Computed values

- zirconium titanium silicide ZrTiSi₂ in Pmc2₁, neutral Zr antisite on the Ti site (ZrTi), 32-atom cell: DFT (PBEsol) mean outward NN displacement Δr around the defect 0.046 angstrom, greatest distance moved by any host atom 0.058 angstrom
- GeSb₂STe₃ in R3m, neutral S vacancy (VS), 28-atom cell: rev-vdW-DF2 mean outward NN displacement Δr around the defect -0.031 angstrom, greatest distance moved by any host atom 0.211 angstrom